Calculated properties

| formula | symmetry | system | theory | computed band gap [eV] |
|---|---|---|---|---|
| CrNNb(101) surface | P4/nmm | thickness t = 5.5 Å | HSE06 | 0.00 |
| CuLi$_5$O$_4$(100) surface | C2/m | thickness t = 6.7 Å | HSE06 | 2.39 |